{"compound": "ordered Sr0.5Ca1.5Pd", "space_group": "#12", "method": "r2SCAN+rVV10", "R(450 nm) [%]": 39, "R(550 nm) [%]": 59, "R(633 nm) [%]": 64, "R(650 nm) [%]": 64}
{"compound": "AgAuBa4I2", "space_group": "#10", "method": "r2SCAN+rVV10", "R(450 nm) [%]": 16, "R(550 nm) [%]": 18, "R(633 nm) [%]": 28, "R(650 nm) [%]": 29}